Simulation summary

Calculations on ZnAlON (110) in I41md, tetragonal with DFT-r2SCAN yield a valence band maximum below the vacuum level of 4.71 eV.
With r²SCAN+U, we obtain for CsBa2NiO4 in P4/mbm a volume of 19.7 A^3/atom.